First-principles data

Crystal, Space group, Functional, Remark, Mixing energy relative to Cr₂B and Cr₂C in the I4/mcm structure [meV/atom]
Cr₄BC, "I422, #97", WC, doubtful: it includes the strain energy of another functional's geometry, 1.598